Within rev-vdW-DF2, O3 adsorbed on Ru(0001) precovered with 1.3 chd per nm² (1.59 nm² cell, chd: 1,3-cyclohexadiene) (remark: includes a transfer of charge that depends on the cell, and is probably overstated; an adsorbed state may be short-lived; only a state on top of the layer, and a chemisorbed one may have been missed; it may split as it lands; the search may have missed a lower arrangement of the layer) is found to have a longest O-O bond length within the adsorbate of 1.33 Å.